DFT results

Within harmonic transition-state theory on rev-vdW-DF2, SiI$_3$(ads) → SiI$_2$(ads) + I(ads) on the Mo(321) surface (remark: this method missed its lab check on barriers; a reactant or product has no intact minimum; further bonds break past the saddle) is found to have a log10 of the forward rate constant in s⁻¹ (200 °C) of 12.1, a log10 of the forward rate constant in s⁻¹ (300 °C) of 12.1 and a log10 of the forward rate constant in s⁻¹ (400 °C) of 12.1.
the reaction CH3C(C)CHC(CH)CH3* + O* → CH3C(CH)CHC(C)CH2* + OH* on Ru(10-15) was studied in harmonic transition-state theory on rev-vdW-DF2 (remark: this method missed its lab check on barriers), where its log10 of the forward rate constant in s⁻¹ (200 °C, per site at unit coverages) equals -0.4, its log10 of the forward rate constant in s⁻¹ (300 °C, per site at unit coverages) equals 1.9, its log10 of the forward rate constant in s⁻¹ (400 °C, per site at unit coverages) equals 3.6 and its log10 of the backward rate constant in s⁻¹ (300 °C, per site at unit coverages) equals 3.1.